First-principles data

formula	case	functional	remark	quadrupole coupling C_Q of ¹⁷O [MHz]
amorphous InGaZnO4 of low density (5.24 g/cm³)	O atom (bonded to 2 In and 1 Zn at 1.90 to 2.09 Å), defect-free, quenched sample 3	r²SCAN with semicore states	such values missed their lab check; a learned potential made the glass	3.91